| Compound | System | Functional | Remark | Bond dissociation energy at 0 K [eV] |
|---|---|---|---|---|
| gas-phase fragmentation of B(NH2) into atomic boron and NH2 | - | ωB97M-V//ωB97X-D3(BJ) | not checked against measurements | 5.70 |
| gas-phase dissociation In(O)Me → InMe + O | - | B2GP-PLYP-D3(BJ)//ωB97X-D3(BJ) | not checked against measurements | 3.45 |
| the gas-phase dissociation Ir(OAc)2 → Ir(OAc) + OAc | - | ωB97M-V//ωB97X-D3(BJ) | not checked against measurements; a ground state's spin is unsure | 5.12 |
| gas-phase dissociation TMCTS → C3H13O4Si4 (SMILES C[SiH]1O[SiH]O[SiH](C)O[SiH](C)O1) + CH3 | parent molecule: 2,4,6,8-tetramethylcyclotetrasiloxane | r2SCAN-D4//ωB97X-D3(BJ) | not checked against measurements | 3.74 |
| cleavage of the Ti(OH)2–OH bond in gas-phase Ti(OH)3 | - | r2SCAN-D4//ωB97X-D3(BJ) | not checked against measurements | 5.11 |
| gas-phase dissociation ZrCpH3 → ZrCpH2 + H | - | ωB97M-V//ωB97X-D3(BJ) | not checked against measurements | 3.09 |
| cleavage of the CO–OH bond in gas-phase HOCO | parent molecule: hydroxyformyl radical | PBE0-D3(BJ)//ωB97X-D3(BJ) | not checked against measurements | 1.39 |
| the gas-phase dissociation Si(iPr)Cl2 → Si(iPr)Cl + Cl | - | ωB97M-V//ωB97X-D3(BJ) | not checked against measurements | 3.32 |
| the gas-phase dissociation IrMe2 → IrMe + CH3 | - | ωB97M-V//ωB97X-D3(BJ) | not checked against measurements | 2.61 |
| the gas-phase dissociation Sb(OMe)3 → Sb(OMe)2 + OCH3 | - | r2SCAN-D4//ωB97X-D3(BJ) | not checked against measurements | 3.03 |
| the gas-phase dissociation NbOBr2 → NbOBr + Br | - | B2GP-PLYP-D3(BJ)//ωB97X-D3(BJ) | not checked against measurements | 4.28 |
| cleavage of the CF3–CH2I bond in gas-phase CF3CH2I | parent molecule: 1,1,1-trifluoro-2-iodoethane | ωB97M-V//ωB97X-D3(BJ) | not checked against measurements | 4.18 |
| gas-phase dissociation HfMe2 → HfMe + CH3 | - | CCSD(T)//ωB97X-D3(BJ) | not checked against measurements; the spin-orbit correction may lower a closed shell slightly too much | 3.04 |
| the gas-phase dissociation HfF(NH3) → Hf(NH3) + F | - | CCSD(T)//ωB97X-D3(BJ) | not checked against measurements | 7.22 |
| the gas-phase dissociation AlCl2(OSiH3) → AlCl2 + SiH3O | - | ωB97M-V//ωB97X-D3(BJ) | not checked against measurements | 5.71 |
| gas-phase bond fission of RuI2(CO) yielding RuI(CO) + I | - | ωB97M-V//ωB97X-D3(BJ) | not checked against measurements; a ground state's spin is unsure | 2.28 |
| the gas-phase dissociation ZrOBr2 → ZrOBr + Br | - | CCSD(T)//ωB97X-D3(BJ) | not checked against measurements | 4.42 |
| gas-phase bond fission of SbCl2I yielding SbCl2 + I | - | r2SCAN-D4//ωB97X-D3(BJ) | not checked against measurements | 2.16 |
| gas-phase dissociation ZrCpCl → ZrCp + Cl | - | B2GP-PLYP-D3(BJ)//ωB97X-D3(BJ) | not checked against measurements; a ground state's spin is unsure | 5.74 |
| the gas-phase dissociation SiH3Br → SiH2Br + H | - | ωB97M-V//ωB97X-D3(BJ) | not checked against measurements | 3.88 |
| the gas-phase dissociation SnCl3(NC4H8) → SnCl2(NC4H8) + Cl | ligand: pyrrolidino | B2GP-PLYP-D3(BJ)//ωB97X-D3(BJ) | not checked against measurements | 3.11 |
| the gas-phase dissociation Cu(acac)(PH3) → Cu(acac) + PH3 | acac: acetylacetonato | r2SCAN-D4//ωB97X-D3(BJ) | not checked against measurements | 1.67 |
| gas-phase dissociation GaMe3(NHMe2) → GaMe3 + HNMe2 | - | ωB97M-V//ωB97X-D3(BJ) | not checked against measurements | 0.86 |
| the gas-phase dissociation PdI → Pd + I | - | PBE0-D3(BJ)//ωB97X-D3(BJ) | not checked against measurements; includes a large, rough spin-orbit shift | 2.20 |
| the gas-phase dissociation ZnCl2(NH3) → ZnCl(NH3) + Cl | - | PBE0-D3(BJ)//ωB97X-D3(BJ) | not checked against measurements | 4.58 |
| gas-phase dissociation ZnEt(OiPr) → Zn(OiPr) + C2H5 | - | ωB97M-V//ωB97X-D3(BJ) | not checked against measurements | 2.97 |
| the gas-phase dissociation ZnCl(OPh) → ZnCl + OPh | - | B2GP-PLYP-D3(BJ)//ωB97X-D3(BJ) | not checked against measurements; spin-contaminated | 3.09 |
| gas-phase dissociation GaBr3(py) → GaBr3 + pyridine | py: pyridine | PBE0-D3(BJ)//ωB97X-D3(BJ) | not checked against measurements | 1.41 |
| reaction MgO(g) → Mg(g) + O(g) | - | PBE0-D3(BJ)//ωB97X-D3(BJ) | not checked against measurements | 2.29 |
| the gas-phase dissociation Ru(cod)(CO) → Ru(cod) + CO | cod: 1,5-cyclooctadiene | r2SCAN-D4//ωB97X-D3(BJ) | not checked against measurements | 2.05 |
| cleavage of the BCl2–NH3 bond in gas-phase BCl2(NH3) | - | B2GP-PLYP-D3(BJ)//ωB97X-D3(BJ) | not checked against measurements | 1.05 |
| cleavage of the Ir(C2H4)–CO bond in gas-phase Ir(C2H4)(CO) | - | r2SCAN-D4//ωB97X-D3(BJ) | not checked against measurements | 2.71 |